Compound & Symmetry & Case & Method & D(E) averaged from about 0.2 eV below to about 0.2 eV above E$_{F}$ [states/eV per atom] \\
\hline
YAg$_{2}$Al & Fm$\bar{3}$m, #225 & (110) surface, 4.8 Å slab & HISS & 0.342 \\
Ta$_{3}$W$_{4}$Cr & P4/mmm, #123 & - & DFT (LDA) & 0.484 \\
Zr2InAl & I-4m2 & (100) surface, 8.3 Å film & BLYP & 0.839 \\
LaNi$_{2}$BiSb & P4/nmm, #129 & (100) surface, 6.8 Å slab & DFT-PBEsol & 0.768 \\